compound & system & theory & monoclinic angle [degrees] & cell volume normalised by the number of cation sites [Å3] \\
\hline
Al,H-codoped monoclinic ZrO$_{2}$ (P21/c) with Al on 3.12% of cation sites and H on 1.56% of anion sites & σ = 0, single SQS configuration, Zr$_{31}$AlO$_{63}$H & r2SCAN+rVV10 & 99.3 & 35.00 \\